Calculated properties

1. HCOOH adsorbed on Ir(111) precovered with 3.1 acac per nm², 1.61 nm² cell, acac: acetylacetonate: r2SCAN+rVV10//rev-vdW-DF2 (remark: the same calculation in rev-vdW-DF2 missed its lab check on clean surfaces; the layer rearranges into a lower form than its reference; the layer has a lower arrangement that the search missed; the search may have missed a lower arrangement of the layer) adsorption energy, with more negative values meaning stronger binding -0.74 eV
2. Zn-doped Si (Fd-3m, 7.7×10²⁰ cm⁻³, 1.56 at.% substitutional Zn), periodic dopants in charge state q = 0, undoped lattice parameters from r2SCAN, w/o SOC: HSE06 on r2SCAN geometries (remark: not checked against measurements; unreliable, as the coarse k-mesh may polarize the carriers falsely; its carriers are neither clearly free nor bound) Ec(minority spin) − Ec(majority spin) 0.015 eV
3. β-Si3N4(0001) slab with 6.0 NH2 and 6.0 NH surface sites per nm², reaction N-Ta(NtBu)(NEt2)2* + NH3 + NH3 → N-Ta(NtBu)(NH2)(NEt2)* + HNEt2 + NH3 (co-reactant's ligand exchange; following N-H* + Ta(NtBu)(NEt2)3 → N-Ta(NtBu)(NEt2)2* + HNEt2; the grafted Ta is bonded to one NH of the surface), 1.50 nm² surface cell: transition-state theory on r2SCAN+rVV10 (remark: this method missed its lab check on barriers) log10(k/s⁻¹) from the adsorbed state at 100 °C -4.7, log10(k/s⁻¹) from the adsorbed state at 200 °C -1.7, log10(k/s⁻¹) from the adsorbed state at 300 °C 0.2, log10(k/s⁻¹) from the adsorbed state at 400 °C 1.5
4. strontium and germanium co-doped AlN, hexagonal BN-like polymorph with planarity enforced, 4.17% and 4.17% of cation sites respectively, fully relaxed, single Al44Sr2Ge2N48 SQS: r2SCAN+rVV10 (remark: not checked against measurements) energy relative to the wurtzite phase 281.4 meV per formula unit
5. an extra Ni atom in amorphous HfSiO4, mean over cells' lowest sites: DD-PBE0 on r2SCAN geometries (remark: not checked against measurements; a learned potential made the glass; this method may prefer other sites) (+1/-1) CTL above the VBM 5.61 eV
6. monoclinic HfO2 [P21/c], La on Hf's site next to W on Hf's site, in its lowest form at each charge: HSE06 (remark: not checked against measurements) relaxation volume ΔV_rel of the -1 charge state, Fermi energy at the valence band edge 11.9 Å3, relaxation volume ΔV_rel of the -1 charge state, Fermi energy at the conduction band edge 11.8 Å3
7. pristine Rh(111), O atom (bonded to C and Ti, and to Rh of the surface; one of 3 alike) of intact adsorbed Ti(OMe)4, surface coverage 1.01 nm⁻²: r2SCAN+rVV10 bonded O–C distance 1.41 angstrom, bonded O–Ti distance 2.01 angstrom, O(adsorbate)-Rh(surface) bond distance 2.08 angstrom, height h above the top non-H atom of the adsorbate-free slab 2.1 angstrom
8. SrF2 [Fm-3m], cleavage on the (110) plane, fluorite structure, cleaved between atomic layers 2.05 Å apart, both surfaces terminated by Sr and F: r2SCAN (remark: on a k-mesh that may miss the band edges) theoretical band-gap energy at an unrelaxed cleavage opening of 1.05 Å 6.59 eV, theoretical band-gap energy at an unrelaxed cleavage opening of 1.4 Å 6.26 eV, theoretical band-gap energy at an unrelaxed cleavage opening of 1.9 Å 5.89 eV, theoretical band-gap energy at an unrelaxed cleavage opening of 2.6 Å 5.62 eV, theoretical band-gap energy at an unrelaxed cleavage opening of 3.6 Å 5.54 eV